Calculated properties

compound	symmetry	system	theory	result
Ru1 Sc3 Si3	Pnma, #62	-	DFT (r2SCAN)	ε2^inter(3 eV) 14; ε2^inter(5 eV) 9.4
Cu5 O13 P3	P21/m, #11	-	DFT (r2SCAN)	dNN(P–O) 1.49 angstrom; dNN(Cu–O) 1.84 angstrom
Ca1 Ir3 Sn7	R-3c, #167	193Ir Mössbauer spectroscopy	DFT (r2SCAN)	Ir isomer shift relative to Ir metal -0.78 mm/s
Tl2Se	P-3m1	-	r2SCAN+rVV10	EFG Vzz (Tl) -2.80 ×10²¹ V/m²; EFG asymmetry parameter η at the Tl site 0.00; EFG Vzz (Se) -7.83 ×10²¹ V/m²; EFG asymmetry parameter η at the Se site 0.00